DFT results

Task: estimate the DFT (PBEsol) result for the (1 1 0) facet of HfTaMn2 intermetallic (space group P4/mmm, tetragonal) (t_film = 4.3 Å).
Answer: surface energy σ 2.57 J/m^2

Q: What does r2SCAN+D3(BJ)+SOC give for the (1 0 0) facet of BaZn2Al5 intermetallic (space group Immm, orthorhombic) (t_film = 10.6 Å) (remark: doubtful: it includes the strain energy of another functional's geometry)?
A: The surface energy σ is 0.88 J/m^2.

Task: estimate the HSE06 hybrid DFT result for the (100) surface of NbVB (space group I4/mmm) (6.6 Å film) (remark: doubtful: it includes the strain energy of another functional's geometry).
Answer: surface energy σ 3.60 J/m^2

Task: estimate the r2SCAN meta-GGA result for the (10-10) facet of Zr2Co3Al intermetallic (space group P6_3/mmc, hexagonal) (t_film = 4.4 Å).
Answer: surface energy σ 2.20 J/m^2

Task: estimate the HSE06 hybrid DFT result for the (1 0 0) facet of Ti2Ga5 intermetallic (space group P4/mbm, tetragonal) (t_film = 4.5 Å) (remark: doubtful: it includes the strain energy of another functional's geometry).
Answer: surface energy σ 1.69 J/m^2

Task: estimate the PET-OMat-S (machine-learned potential) result for the (11-20) facet of titanium nickel silicide Ti2Ni3Si4 (space group P-3m1, trigonal) (t_film = 5.7 Å).
Answer: surface energy σ 1.64 J/m^2

Q: What does r2SCAN+SOC give for the (1 1 0) facet of magnesium lanthanum germanide Mg3La4Ge (space group P4/mmm, tetragonal) (t_film = 11.1 Å) (remark: doubtful: it includes the strain energy of another functional's geometry)?
A: The surface energy σ is 0.81 J/m^2.

Task: estimate the AM05 result for the (11-20) facet of BaSrMgPd intermetallic (space group R3m, rhombohedral) (t_film = 9.1 Å).
Answer: surface energy σ 0.58 J/m^2

Task: estimate the TM result for the (11-20) facet of RbNaTlBi intermetallic (space group R3m, rhombohedral) (t_film = 7.9 Å) (remark: doubtful: it includes the strain energy of another functional's geometry).
Answer: surface energy σ 0.28 J/m^2

Q: What does r2SCAN meta-GGA give for the (11-20) ordered Ba0.5Ca0.5Ni2Ge surface (space group P-6m2, hexagonal) (t_film = 4.1 Å)?
A: The surface energy σ is 1.16 J/m^2.

Q: What does HSE06 hybrid DFT give for the (101) surface of BaScAs (space group P4/nmm) (4.0 Å film) (remark: doubtful: it includes the strain energy of another functional's geometry)?
A: The surface energy σ is 0.66 J/m^2.

Q: What does DFT (PBEsol) give for the (11-20) surface of ZrAgAl (space group P63/mmc) (6.8 Å film)?
A: The surface energy σ is 1.66 J/m^2.